DFT results

* O vacancy with added F near the amorphous SiO2/amorphous InGaZnO4 interface, 3.3 Å into the a-InGaZnO4 from interface 1: r²SCAN (remark: one site in one model; includes a wider rearrangement of the stack; a lower structure may be missing; not checked against measurements) energy of reaction for passivation, atoms referenced to F2 molecules, Fermi energy at midgap of a-InGaZnO4 (negative = exothermic) -3.26 eV, passivation reaction energy at the midgap Fermi level of amorphous InGaZnO4, HF consumed and 1/2 H2 formed (negative if exothermic) -0.45 eV